With transition-state theory on rev-vdW-DF2//r2SCAN+rVV10 (no better than guessing on published processes), we obtain for the initial uptake of (tert-butylimido)tris(dimethylamido)tantalum after the inhibitor aniline (100 Pa; a layer with a one-molecule gap in each cell wherever it stays) on bare W(110) vs. amorphous Si$_3$N$_4$ (4.3 nm⁻² NH$_2$, 4.3 nm⁻² NH) (at 10 Pa precursor) (remark: this method missed its lab check on sticking probabilities; first steps on ideal surfaces, not a film's selectivity; one patch of a glass that a learned potential made; the limits are for a further step that takes 1 s or no time; the slab has a lower form; this approach missed its lab check on selectivity; uptake on W(110) may be too high) a lower bound on the orders of magnitude by which uptake is faster on W(110) than on Si$_3$N$_4$ at 250 °C of -0.4, a lower bound on the orders of magnitude by which uptake is faster on W(110) than on Si$_3$N$_4$ at 350 °C of -2.7, an orders of magnitude by which uptake on W(110) is faster than on Si$_3$N$_4$ at 250 °C, upper limit of 4.3 and an orders of magnitude by which uptake on W(110) is faster than on Si$_3$N$_4$ at 350 °C, upper limit of 4.9.